Simulation summary

Ag3Cl2Br (space group I4/mmm)
functional: GFN1-xTB (tight binding)
volume: 22.9 Å³/atom

SnZrBa2O6 (space group #225)
functional: GGA-PBE
volume: 14.9 Å³/atom

GeMn2O4 (space group #227)
functional: AM05
remark: not the ground state
largest spin moment on one atom: 4.455 μB

Cs2HfCl6 (space group Fm-3m), on the lattice of Cs2GeCl6
functional: GGA-PBE
lowest optical phonon at the zone centre (negative if imaginary): 40.87 cm⁻¹
mean electronic relative permittivity: 2.796
long-wavelength refractive index (mean over directions): 1.672
birefringence (extraordinary less ordinary index): 0.000